Calculated properties

formula  symmetry  system  method  remark  result
V_Al near the Al0.25Ga0.75N/GaN(0001) interface, with the Al0.25Ga0.75N pseudomorphic  -  1.0 Å into the Al0.25Ga0.75N from interface 2, the N face, (000-1), of GaN against Al0.25Ga0.75N, at a site bonded to 4 N, Fermi level at the VBM of GaN, against fcc Al  DFT-r2SCAN  one site in one model; not checked against measurements  defect formation energy in charge state 0 9.37 eV; defect formation energy in charge state -1 10.31 eV; defect formation energy in charge state -2 11.61 eV; defect formation energy in charge state -3 13.31 eV
thermal ALD of tungsten films on W(110) from WOF4, with SiH4 as the second reactant  -  doses: 10 Pa for 2 s then 100 Pa for 10 s, with 5 s purges  a mean-field microkinetic model on optB88-vdW//rev-vdW-DF2 (worse than guessing on published processes)  this model missed its lab check; some by-products' volatility is assumed; saturation is unsure, as dense layers rebuild the surface; self-limited growth, with solid SiO2 favoured; the outcome rests on a by-product's vapour pressure, which is very unsure  net W growth per cycle at 200 °C 4.4 atoms/nm²
a shorted capacitor of polar (Pca21) ZrO2 (001) between Ti-ended TiN(111) electrodes  -  8 cation planes thick, rock-salt TiN strained to fit the film, abrupt single-domain model, polarization counted from cubic fluorite, with 1/2 O removed and 1/2 F added for each outermost cation at its top interface, at the top electrode  PBEsol with a finer k-mesh on r2SCAN+rVV10 geometries  the same calculation in r2SCAN+rVV10 missed its lab check; a band edge is near the Fermi level in r2SCAN+rVV10, so carriers may spill into the film; electrons in the film probably pin an interface's barrier; includes any change in the interface's bonding  n-type Schottky barrier for P away from the electrode relative to P toward it 0.04 eV
Ni adatom on a freestanding GaTe monolayer  -  -  r2SCAN+rVV10  the same atoms are lower as another defect; not checked against measurements  formation energy for charge state q = 0, with μ_Ni from face-centered cubic Ni 1.88 eV
zinc-blende GaP  F-43m  N on P's site next to O on P's site, charge +1  DFT-r2SCAN  such values missed their lab check, which had only other elements; one k-point can split like atoms by about 0.3 eV  Ga 2p initial-state CLS (binding-energy scale, perfect-crystal reference) of one atom at a distance of 1.7 Å from the defect centre 1.37 eV; ΔEB(Ga 2p) relative to the perfect crystal (initial state, mean of 2 atoms 2.8 Å from the defect centre) 0.80 eV; ΔEB(Ga 2p) relative to the perfect crystal (initial state, mean of 2 atoms 2.9 Å from the defect centre) 0.73 eV; P 2p initial-state CLS (binding-energy scale, perfect-crystal reference) of one atom at a distance of 3.0 Å from the defect centre 0.34 eV; P 2p initial-state CLS (binding-energy scale, perfect-crystal reference) of one atom at a distance of 3.1 Å from the defect centre 0.34 eV; P 2p initial-state CLS (binding-energy scale, perfect-crystal reference) of one atom at a distance of 3.4 Å from the defect centre 0.50 eV
a-InGaZnO4 (cooled at 3 K/ps) with interstitial O  -  at a site where it rests at charge 0 as a peroxide ion, with O bonded to Ga at 2.01 Å, In at 2.19 Å, In at 2.30 Å, and O bonded to Zn at 1.96 Å, In at 2.42 Å, Fermi level at the conduction band minimum, against ½O2  DFT-r2SCAN  a learned potential made the glass; not checked against measurements, and a related check on crystals missed; a single hole may be bound too weakly; one site in one model  formation energy in charge state -1 0.25 eV
silicon-rich hydrogenated amorphous silicon nitride (SiN:H) with 13% H (modelled as Si52N56H16)  -  reaction Si-H + NH3 → Si-NH2 + H2 of one molecule with one Si-H bond, lowest found in a search over such bonds  r2SCAN on r2SCAN+rVV10 geometries  barely checked against measurements; the glass is a bond-switching model; probably about 0.2 eV too low, to judge by coupled cluster on molecules  energy of the activated complex relative to the free gas and the bare glass 1.00 eV
bare β-Si3N4(10-10)  -  surface N atom (bonded to 3 Si; 2.0 Å below the adsorbate-free surface's top heavy atom; N-Si 1.74 to 1.76 Å) beside intact adsorbed Hf(NMe2)4, coverage 0.76 per nm²  HSE06 ΔSCF on r2SCAN+rVV10 geometries  its lab check passed, but had no case like this; at best metastable, as a reacted form is lower; a bond of the surface opens  BE(N 1s) relative to E_vac of the surface prior to adsorption (single-line experimental calibration) 403.09 eV; EB(N 1s) − EB(substrate N 1s) -0.50 eV
non-crystalline Si4O5N2  -  reaction Si-O + HCl → Si-Cl + H-O of one molecule with one Si-O bond, pre-reaction complex at one representative 1.61 Å Si–O bond, attacked Si coordinated by 2 O and 2 N, leaving O by 2 Si, Si–O–Si angle 167°  r2SCAN+rVV10  a learned potential made the glass  net Bader charge of the silicon atom under attack 3.19 e; net atomic charge of the leaving O from Bader analysis -1.66 e; Bader charge on the Cl atom of the molecule -0.34 e; QTAIM charge of the transferred H atom 0.34 e
amorphous multicomponent oxide with In, Ga and Zn cations in a mole ratio of 3:2:1  -  O atom (bonded to 2 In and 1 Ga at 1.84 to 2.11 Å), pristine structure from quench run 5  r2SCAN with semicore states  such values missed their lab check; a learned potential made the glass  nuclear quadrupole coupling constant C_Q of ¹⁷O 5.15 MHz
the reaction CCCH2O* + O* → CCCHO* + OH* on Ir(100)  -  -  RPBE//rev-vdW-DF2  not checked against measurements  reaction energy E_rxn, non-interacting separate adsorbates -0.34 eV
clean 4H-SiC (11-20)  -  O atom (bonded to H and C) of intact adsorbed acetic acid, at a coverage of 0.93/nm²  r2SCAN ΔSCF on r2SCAN+rVV10 geometries  not checked against measurements; at best metastable, as a reacted form is lower  ΔBE(O 1s) vs. O bonded to H and C in AcOH(g) -2.25 eV; ΔEIS(O 1s) relative to O bonded to H and C in gaseous AcOH -0.08 eV; core-hole screening contribution to the O 1s binding-energy shift relative to O bonded to H and C in gaseous AcOH -2.17 eV
surface reaction CH3CCH_ads → CH3CC_ads + H_ads on HfN(100), Hf/N termination  -  -  rev-vdW-DF2  not checked against measurements  reaction energy E_rxn, non-interacting separate adsorbates 0.03 eV
bare Pd(111)  -  surface Pd atom (bonded to 9 Pd, and to Mo of the adsorbate; 0.1 Å above the adsorbate-free surface's top heavy atom) beside intact adsorbed MoO2Cl2, coverage 0.95 per nm²  PBEsol ΔSCF on r2SCAN+rVV10 geometries  its lab check passed, but had no case like this; at best metastable, as a reacted form is lower  BE(Pd 3d5/2) relative to the Fermi edge with single-line experimental calibration 335.63 eV; EB(Pd 3d5/2) − EB(substrate Pd 3d5/2) 0.54 eV
bare Ti(0001)  -  Cl atom (in Cl4W; bonded to W, and to 2 Ti of the surface; one of 4 alike) of the adsorbed product of the step WCl5 → WCl4* + Cl*, coverage 0.84 per nm²  PBEsol ΔSCF on r2SCAN+rVV10 geometries  not checked against measurements; the product may have lower forms  Cl 2p3/2 BE shift (after adding the work function of the surface without adsorbates, reference: Cl attached to H in HCl vapor) -3.13 eV
SiH4* → SiH3* + H* on Ru(10-15) already carrying 5.9 × 10¹⁴ Si adatoms/cm²  -  1.35 nm² surface supercell  harmonic transition-state theory on RPBE//rev-vdW-DF2  it may split as it lands; no saddle was found on the path  base-10 logarithm of the forward reaction rate constant in s⁻¹ at 200 °C 12.6; base-10 logarithm of the forward reaction rate constant in s⁻¹ at 300 °C 12.7; base-10 logarithm of the forward reaction rate constant in s⁻¹ at 400 °C 12.8
C on Si's site near the interface of Al2O3 on 4H-SiC(0001)  -  1.0 Å into the 4H-SiC from interface 1, the Si face, (0001), of 4H-SiC against Al2O3, at a site bonded to 3 C + 1 O  DFT-HSE06  one site in one model; a metastable level; includes a wider rearrangement of the stack; this method missed its lab check  thermodynamic transition level ε(+2/+1) relative to the 4H-SiC valence band maximum 0.16 eV; +2/+1 transition level below the CBM of 4H-SiC 2.98 eV; (+2/+1) charge transition level above the VBM of amorphous Al2O3 1.76 eV; conduction band minimum of amorphous Al2O3 minus the (+2/+1) charge transition level 3.68 eV
AlCl3 adsorbed on the CO-precovered (6.6 nm⁻²), Al/Co-terminated CoAl(110) surface  -  0.91 nm² surface supercell  RPBE//rev-vdW-DF2  the same calculation in rev-vdW-DF2 missed its lab check on clean surfaces; the layer rearranges into a higher form than its reference, and a lower one may exist; an adsorbed state may be short-lived; it may split as it lands  ΔΔE_ads vs. clean surface (positive = weaker binding) 1.39 eV
SiH3SiHSiH3 adsorbed on Si-terminated NiSi2(111) precovered with 15.6 Ni per nm²  -  1.15 nm² cell  rev-vdW-DF2  the surface itself rearranges; an adsorbate has partly split; an adsorbed state may be short-lived  minimum adsorbate–surface Si–Ni distance 2.27 angstrom; shortest bond from adsorbate Si to surface Si 2.51 angstrom; minimum adsorbate–surface H–Ni distance 1.54 angstrom; maximum Si–H bond distance in the adsorbate 1.83 angstrom; length of the longest Si-Si bond within the adsorbed species 2.85 angstrom
perovskite BaTiO3 with 1 Mg for Ti and 1 O vacancy in 8 formula units  -  lowest arrangement found, stress-free, space group Cm  HSE06 on r2SCAN+rVV10 geometries  not checked against measurements  theoretical bandgap 3.42 eV
reaction Rh(acac)(CO)2* + O* → Rh(acac)(CO)* + CO2* on Rh(100)  -  acac: acetylacetonate  harmonic transition-state theory on RPBE//rev-vdW-DF2  -  log10(kf/s⁻¹) at 200 °C, per site at unit coverages -1.4; log10(kf/s⁻¹) at 300 °C, per site at unit coverages 1.3; log10(kf/s⁻¹) at 400 °C, per site at unit coverages 3.1; log10 of the reverse reaction rate per site in s⁻¹ at unit coverages and 300 °C 7.0
C on O's site with added H near the interface of amorphous SiO2 on amorphous InGaZnO4  -  6.4 Å into the amorphous InGaZnO4 from interface 2  DFT-HSE06  one site in one model; its depth differs with its charge  net spin polarization N↑ − N↓ in charge state +3 0.00 μ_B
excess argon atom in a-TaN  -  in one cell, at the most stable site, with nearby atoms N 2.54, Ta 2.62, N 2.71, Ta 2.77, N 2.79, N 2.80, Ta 2.85, N 2.91, Ta 3.34 Å away, without zero-point energy  PBEsol on rescaled r2SCAN geometries  not checked against measurements; a most stable site has a host atom moved to another place, and a lower one may have been missed; a learned potential made the glass  dissolution energy at the most stable site per atom, from Ar gas 3.16 eV
hydroxylated monoclinic HfO2(-111), with 2.3 terminal OH and 2.3 bridging OH per nm²  -  band of the W-O stretch of O bonded to three Hf and W (mixed with the symmetric Hf-O stretch of O bonded to three Hf and W; one mode per cell) at the reacting site after the step O-H* + WF6 → O-WF5* + HF, 1.3 nm² cell  rev-vdW-DF2  such values missed their lab check in r2SCAN+rVV10; other bonds also changed, which the equation doesn't show; the product may have lower forms  ν̃_harm 593 cm^-1